Ta3MoW4 (P4/mmm) | DFT (PBEsol) | C33: 448.3 GPa | C44: 102.3 GPa | isotropic Poisson ratio (VRH): 0.322 | longitudinal sound velocity v_l (polycrystalline): 4.905 km/s | speed of sound (shear waves, polycrystal): 2.513 km/s | θ_D^el: 330.9 K
ordered InP0.25Sb0.75 (P-4m2) | DFT (PBEsol) | C44: 28.08 GPa | isotropic Poisson ratio (VRH): 0.302 | H_V (empirical estimate): 3.261 GPa | longitudinal sound velocity v_l (polycrystalline): 3.709 km/s | speed of sound (shear waves, polycrystal): 1.977 km/s | θ_D^el: 206.8 K
NbMo5PtAg (Pmm2) | DFT (PBEsol) | bulk modulus: 252 GPa
Li2BaTiO4 (I-42m) | DFT (PBEsol) (remark: without LO-TO splitting) | highest phonon wavenumber at q = 0 (without LO–TO splitting): 713 1/cm
K2Li2SnTe4 (Fmm2), +3.6% biaxial strain in the (001) plane | r2SCAN meta-GGA | static dielectric constant: 10.7
InHfSb (P4/nmm) | vdW-DF3-opt2 | atomic volume: 24.0 Å³ per atom
Ti (Pm-3n) | DFT (PBEsol) | DOS near E_F (about ±0.2 eV): 2.416 states/eV per atom | electron spin polarization in an energy window around E_F: -13.58 % | highest spin magnetic moment among all atomic sites: 0.289 μ_B
Hf2N2Te (Immm) | DFT-LDA | calculated E_gap: 0.58 eV
Ti3Ta3C4N2 (P4mm) | SG4 | atomic volume: 10.3 Å³ per atom
Zr2MoRh (Fm-3m) | PET-OMAD-S (machine-learned potential) (remark: without LO-TO splitting) | highest phonon wavenumber at q = 0 (without LO–TO splitting): 196 1/cm
ordered Ta0.5Nb0.5Ge0.5Si1.5 (P4mm) | DFT (PBEsol) | DOS near E_F (about ±0.4 eV): 0.301 states/eV per atom | highest zone-center phonon frequency of the computed cell: 347.5 1/cm
TaNi (P4/nmm) | DFT (PBEsol) (remark: without LO-TO splitting) | highest phonon wavenumber at q = 0 (without LO–TO splitting): 226 1/cm